Simulation summary

compound; system; functional; remark; backward pull on the H2O unit 6.47 fs into the trajectory [eV/Å]; backward pull on the H2O unit 14.95 fs into the trajectory [eV/Å]; backward pull on the H2O unit 33.98 fs into the trajectory [eV/Å]; backward pull on the H2O unit 121.77 fs into the trajectory [eV/Å]; backward pull on the H2O unit 147.99 fs into the trajectory [eV/Å]; backward pull on the H2O unit 173.53 fs into the trajectory [eV/Å]
α-quartz SiO2(0001) with 9.7 geminal silanols per nm² after addition of 4.2 HCl per nm²; recoil ejection of H2O from the surface, recoil: 7.016 eV to whole H2O, direction: outward normal, surface attachment: 1 O-Si bond, depth of group's O below highest atom: 3.30 Å, cell: 1.44 nm², temperature: 0 K, one trajectory; r2SCAN molecular dynamics; may be off, as the trajectory didn't conserve energy well; 6.25; 5.64; 1.59; -0.31; 0.03; -0.11